Calculated properties

Q: What does r²SCAN+rVV10 give for NiRuTe4 [P21/c]?
A: The density is 8.30 g/cm³, the energy above competing phases is 45 meV/atom, the cohesive energy is 3.89 eV/atom and the states at Fermi level is 0.11 per eV per atom.

Q: What does r²SCAN+U give for LiMg2AlV4O8 [C222]?
A: The density is 4.54 g/cm³.

Task: estimate the r2SCAN result for Zn₁₁Li₁₃N₁₂ [P3m1].
Answer: density 4.74 g/cm³, energy above competing phases 12 meV/atom, cohesive energy 3.00 eV/atom and states at Fermi level 0.16 per eV per atom

Q: What does r2SCAN give for Sn₂Co₅FeMn₂ [I4/mmm]?
A: The density is 8.04 g/cm³, the energy above competing phases is 65 meV/atom, the cohesive energy is 4.21 eV/atom and the states at Fermi level is 0.33 per eV per atom.

Q: What does r2SCAN give for Rh₂AcGe [Cmcm] (NM calculation)?
A: The density is 9.91 g/cm³, the cohesive energy is 5.24 eV/atom and the states at Fermi level is 0.526 per eV per atom.

Task: estimate the r2SCAN result for ordered WTe₀.₅S₁.₅ [P3m1].
Answer: density 7.91 g/cm³, energy above competing phases 73 meV/atom and cohesive energy 5.14 eV/atom

Task: estimate the r²SCAN+rVV10 result for Te₂₄O₄₉ [P1].
Answer: density 5.75 g/cm³, energy above competing phases 41 meV/atom and cohesive energy 3.80 eV/atom

Task: estimate the r2SCAN result for Mo2Rh [P21/m].
Answer: density 10.91 g/cm³, energy above competing phases 75 meV/atom, cohesive energy 5.62 eV/atom and states at Fermi level 0.64 per eV per atom

Q: What does r2SCAN give for Si₃₁C₃₃ [P4̄3m]?
A: The density is 3.23 g/cm³, the energy above competing phases is 51 meV/atom and the cohesive energy is 6.43 eV/atom.

Q: What does r2SCAN give for Ni8O7 [P-3m1]?
A: The density is 6.98 g/cm³, the energy above competing phases is 55 meV/atom, the cohesive energy is 4.84 eV/atom and the states at Fermi level is 0.06 per eV per atom.

Q: What does r2SCAN give for ordered SrGe₀.₂₅Si₀.₇₅O₄H₂ [P1]?
A: The density is 3.63 g/cm³, the energy above competing phases is 2 meV/atom and the cohesive energy is 5.09 eV/atom.

Task: estimate the PBEsol result for NbSiAs [P4/nmm].
Answer: density 6.84 g/cm³, energy above competing phases -56 meV/atom and states at Fermi level 0.19 per eV per atom

Q: What does rev-vdW-DF2 give for ordered W₁.₅Mo₁.₅Te₄ [R3̄]?
A: The density is 8.63 g/cm³, the energy above competing phases is 57 meV/atom and the states at Fermi level is 0.43 per eV per atom.

Q: What does r2SCAN give for AlZn₂AgO₄ [I4̄2m]?
A: The density is 5.65 g/cm³, the energy above competing phases is 91 meV/atom and the cohesive energy is 4.41 eV/atom.

Task: estimate the r2SCAN result for AuRh₂Th [P4/mmm] (NM calculation).
Answer: density 14.44 g/cm³, cohesive energy 5.87 eV/atom and states at Fermi level 0.555 per eV per atom

Task: estimate the HSE06 result for BiAl₇Ga₈As₁₆ [I4̄2m].
Answer: density 4.72 g/cm³ and energy above competing phases 55 meV/atom

Q: What does r2SCAN give for Bi4Ge3O12 [I-43d]?
A: The density is 7.06 g/cm³, the energy above competing phases is -25 meV/atom and the cohesive energy is 4.49 eV/atom.
In the lab, it shows a density of 7.13 g/cm³ (undoped).

Task: estimate the r²SCANh result for Sn₈Zn₈Cu₁₅KS₃₂ [P4̄].
Answer: density 4.46 g/cm³ and energy above competing phases 29 meV/atom

Q: What does r2SCAN give for L12 Rh₃Zr?
A: The density is 10.95 g/cm³, the energy above competing phases is -113 meV/atom, the cohesive energy is 6.24 eV/atom and the states at Fermi level is 0.81 per eV per atom.

Q: What does r2SCAN give for Cu2In3Sn [Fmm2]?
A: The density is 8.29 g/cm³, the energy above competing phases is 69 meV/atom, the cohesive energy is 3.03 eV/atom and the states at Fermi level is 0.29 per eV per atom.

Task: estimate the r²SCAN+rVV10 result for ordered W₀.₅Mo₀.₅O₃ [P1̄].
Answer: density 6.05 g/cm³, energy above competing phases 9 meV/atom and cohesive energy 6.14 eV/atom

Task: estimate the r2SCAN result for Ru₄YCaBaSi₄ [Cmmm].
Answer: density 5.62 g/cm³, cohesive energy 5.53 eV/atom and states at Fermi level 0.516 per eV per atom

Q: What does r2SCAN give for CuNi₃O [Pm3̄m]?
A: The density is 8.09 g/cm³, the energy above competing phases is 313 meV/atom, the cohesive energy is 4.29 eV/atom and the states at Fermi level is 0.52 per eV per atom.

Q: What does r2SCAN give for Ta7Rh24Pt9 [P-6m2] (no spin)?
A: The density is 15.63 g/cm³, the cohesive energy is 6.40 eV/atom and the states at Fermi level is 0.926 per eV per atom.

Q: What does r2SCAN give for Mg₁₁Y₂Sr₃Li₂N₁₂ [C2/m]?
A: The density is 3.75 g/cm³, the energy above competing phases is 60 meV/atom and the cohesive energy is 4.05 eV/atom.

Q: What does r2SCAN give for ordered Sn₀.₀₂₅Ge₀.₆₂₅Si₀.₃₅ [P4̄]?
A: The density is 4.38 g/cm³, the energy above competing phases is 18 meV/atom and the cohesive energy is 4.12 eV/atom.

Q: What does r2SCAN give for ThIn₂N₂ [P3m1]?
A: The density is 7.82 g/cm³, the energy above competing phases is 214 meV/atom and the cohesive energy is 4.73 eV/atom.

Task: estimate the r²SCAN+U result for MoO3 [P63cm].
Answer: density 3.91 g/cm³ and energy above competing phases 9 meV/atom
In experiments on MoO3 (Pnma), the density is 4.696 g/cm³ (299 K).

Q: What does r2SCAN give for Sc3GeN [Pm-3m]?
A: The density is 4.48 g/cm³, the energy above competing phases is 85 meV/atom, the cohesive energy is 5.44 eV/atom and the states at Fermi level is 0.56 per eV per atom.

Task: estimate the r²SCAN+U+rVV10 result for SnNi₂O₄ [Fd3̄m].
Answer: density 6.43 g/cm³ and energy above competing phases 74 meV/atom

Q: What does r2SCAN give for Cu₆NaO₈ [Fm3̄m]?
A: The density is 4.81 g/cm³, the cohesive energy is 3.90 eV/atom and the states at Fermi level is 0.213 per eV per atom.

Task: estimate the r2SCAN result for Pd₃HoS₄ [Pm3̄n].
Answer: density 6.89 g/cm³, energy above competing phases 10 meV/atom and states at Fermi level 0.42 per eV per atom